1. Ba24MnSn7O40 (I-4): r2SCAN G-modulus 30 GPa, E-modulus 74 GPa
2. La3Si (Pnma), (121) slab: PBEsol (remark: perhaps lowered by a distortion) γ_surf 0.97 J/m^2
3. Ba2La4CuPtO10 (Cmmm): HSE06 mean atomic volume 15.4 A^3/atom
4. ZnTeO4 (P2/c), (11-1) surface: r2SCAN γ_surf 0.85 J/m^2
5. Ge32AsSe31 (Pm-3m): r2SCAN ΔEf -0.13 eV atom⁻¹
6. TlAuBr4 (C2/c): r2SCAN+rVV10 crystallographic density Dx 6.43 g/cc, E_compound − E_competing phases -26 meV per atom, cohesive energy Ec 2.50 eV atom⁻¹
7. LaFeGe3 (I4mm), (001) surface: r2SCAN γ_surf 1.11 J/m^2
8. La6NbO12 (R-3): r2SCAN ΔEf -3.48 eV atom⁻¹